Computed values

crystal & symmetry & method & result \\
\hline
Cs$_{3}$CrO$_{4}$ & C2 & r2SCAN+U & mean Bader charge (Cs) 0.85 e; mean Bader charge (Cr) 2.06 e; mean Bader charge (O) -1.15 e \\
HfPd7 & I4/mmm & DFT-r2SCAN & mean Bader charge (Hf) 1.88 e; mean Bader charge (Pd) -0.27 e \\
YAgBr$_{4}$ & C2/m & r2SCAN+rVV10 & mean Bader charge (Ag) 0.51 e; mean Bader charge (Y) 2.09 e; mean Bader charge (Br) -0.65 e \\
LiPdGaF$_{6}$ & P-31c & DFT-r2SCAN & mean Bader charge (Li) 0.92 e; mean Bader charge (Pd) 1.39 e; mean Bader charge (Ga) 2.20 e; mean Bader charge (F) -0.75 e \\
Ta$_{3}$V$_{3}$Sn$_{2}$ & R32 & DFT-r2SCAN & mean Bader charge (Ta) 0.12 e; mean Bader charge (V) 0.54 e; mean Bader charge (Sn) -0.98 e \\
Ni$_{3}$TeO$_{6}$ & P2$_{1}$/c & r2SCAN+U & mean Bader charge (Ni) 1.36 e; mean Bader charge (Te) 3.40 e; mean Bader charge (O) -1.25 e \\
La$_{2}$GeTaN$_{5}$ & Cmc2$_{1}$ & DFT-r2SCAN & mean Bader charge (La) 1.94 e; mean Bader charge (Ge) 1.93 e; mean Bader charge (Ta) 2.50 e; mean Bader charge (N) -1.66 e \\
C$_{14}$H$_{18}$CoN$_{12}$O$_{8}$ & P-1 & r2SCAN+rVV10 & mean Bader charge (Co) 1.45 e; mean Bader charge (C) 0.78 e; mean Bader charge (O) -1.26 e; mean Bader charge (N) -0.70 e; mean Bader charge (H) 0.35 e \\
Au$_{2}$Ga$_{2}$Al & P6$_{3}$/mmc & DFT-r2SCAN & mean Bader charge (Au) -1.43 e; mean Bader charge (Ga) 0.56 e; mean Bader charge (Al) 1.73 e \\
La2Mg3Ge6 & Cmcm & DFT-r2SCAN & mean Bader charge (La) 1.49 e; mean Bader charge (Mg) 1.52 e; mean Bader charge (Ge) -1.26 e \\
Sr$_{2}$NiBr$_{6}$ & P2$_{1}$/c & r2SCAN+U+rVV10 & mean Bader charge (Sr) 1.61 e; mean Bader charge (Ni) 1.02 e; mean Bader charge (Br) -0.70 e \\
Ti4C2P & Cmcm & DFT-r2SCAN & mean Bader charge (Ti) 1.47 e; mean Bader charge (C) -2.05 e; mean Bader charge (P) -1.78 e \\
LiSrPu2N4 & Cmcm & DFT-r2SCAN & mean Bader charge (Li) 0.84 e; mean Bader charge (Sr) 1.50 e; mean Bader charge (Pu) 2.04 e; mean Bader charge (N) -1.61 e \\
WMn$_{2}$Ni$_{9}$ & P4/mmm & DFT-r2SCAN & mean Bader charge (W) 0.83 e; mean Bader charge (Mn) 0.69 e; mean Bader charge (Ni) -0.25 e \\
Na2Tl3GaBr6 & C2/m & r2SCAN+rVV10 & mean Bader charge (Na) 0.88 e; mean Bader charge (Tl) 0.66 e; mean Bader charge (Ga) 0.66 e; mean Bader charge (Br) -0.73 e \\
Mn$_{2}$AsPO$_{7}$ & Cm & r2SCAN+U & mean Bader charge (Mn) 1.61 e; mean Bader charge (As) 2.90 e; mean Bader charge (P) 3.88 e; mean Bader charge (O) -1.43 e \\